Calculated properties

According to rev-vdW-DF2, the elementary step Al(N(CH3)3)(ads) → Al(ads) + N(CH3)3(ads) on the mixed Al/Ni-terminated NiAl(110) surface (remark: this method missed its lab check) has an activation barrier from the adsorbed reactant of 0.97 eV. At the scalar-relativistic MP2 level, an isolated neutral Zn–Tl atom pair (lowest state found, impact parameter b = 0, vs. E_cm) (remark: not checked against measurements; lacks spin-orbit coupling, which matters here) shows a distance of closest approach (at 1 eV) of 2.190 Å, a distance of closest approach (at 3 eV) of 1.964 Å, a distance of closest approach (at 10 eV) of 1.686 Å, a distance of closest approach (at 30 eV) of 1.430 Å and a distance of closest approach (at 100 eV) of 1.157 Å. According to DFT-r2SCAN, oxygen at an interstitial site (O_i) in Al2Ca (space group Fd-3m, No. 227) (remark: not checked against measurements) has a formation energy relative to that of O's most stable site (extreme Al-rich limit, where a native defect costs no energy) of 0.00 eV, a formation energy relative to that of O's most stable site (extreme Ca-rich limit, where a native defect costs no energy) of 0.00 eV and a formation energy relative to that of O's most stable site (chemical potentials midway between their two extremes) of 0.00 eV. According to transition-state theory on rev-vdW-DF2//r2SCAN+rVV10, p-toluidine adsorbed on clean TiN(100) surface (lateral cell area: 1.16 nm²) (remark: not checked against measurements) has a Arrhenius activation energy of molecular desorption (250 °C) of 1.21 eV, a log10 of the rate constant of molecular desorption in s⁻¹ (150 °C) of 4.0, a log10 of the rate constant of molecular desorption in s⁻¹ (250 °C) of 6.8, a log10 of the rate constant of molecular desorption in s⁻¹ (350 °C) of 8.6 and a log10 of the rate constant of molecular desorption in s⁻¹ (450 °C) of 9.9. According to ωB97M-V//r2SCAN+rVV10, the reaction Ti* + Hhfac(g) → Ti(hfac)* + H* (on O) at a top Ti atom (originally bonded to 5 O) on TiO2 (rutile, P4₂/mnm, clean (110) surface) (lateral cell area of 1.15 nm²) (remark: not checked against measurements; sensitive to the slab's thickness) has a reaction energy of the ligand's uptake of -2.34 eV. At the ωB97X-D3(BJ) level, gaseous BFBr⁺ (singlet, cation of: bromofluoroboron) shows a Hirshfeld charge on the B atom of 0.57 e, a Hirshfeld charge on the F atom of 0.04 e and a Hirshfeld charge on the Br atom of 0.39 e. At the r2SCAN ΔSCF level, a nitrogen interstitial (N_i) in wurtzite gallium(III) nitride (space group P63mc, No. 186) (charge +3, atom: Ga with 3 N at 1.87 to 1.88 Å, 2.5 Å from the defect) (remark: such values missed their lab check, which had only other elements) shows a core-level Ga 2p binding-energy shift (relative to the perfect crystal) of 2.04 eV, an initial-state part of the Ga 2p shift (relative to the perfect crystal) of 2.13 eV and a final-state (screening) part of the Ga 2p shift (relative to the perfect crystal) of -0.09 eV. At the LAK on r2SCAN geometries level, a hydroxyl's O at interstitial H (charge -1; with two electrons trapped on metals) in amorphous In-Ga-Zn oxide (In:Ga:Zn = 3:1:2) (remark: such values missed their lab check; a learned potential made the glass; most sites may ionize in a larger cell; some sites aren't minima in HSE06; some sites include a lasting rearrangement of the glass; most sites are probably less stable than at charge +1) shows a size of the quadrupole coupling C_Q of ¹⁷O (mean over 20 sites) of 5.93 MHz, a size of the quadrupole coupling C_Q of ¹⁷O (lowest of 20 sites) of 4.59 MHz, a size of the quadrupole coupling C_Q of ¹⁷O (highest of 20 sites) of 7.52 MHz, a scatter (1σ) of the size of the quadrupole coupling C_Q of ¹⁷O (over 20 sites) of 0.66 MHz, a size of the quadrupole coupling C_Q of ¹⁷O (mean over the 6 sites where it's bonded to 2 In and 1 Zn) of 5.92 MHz and a size of the quadrupole coupling C_Q of ¹⁷O (mean over the 3 sites where it's bonded to 1 In and 1 Ga) of 6.95 MHz.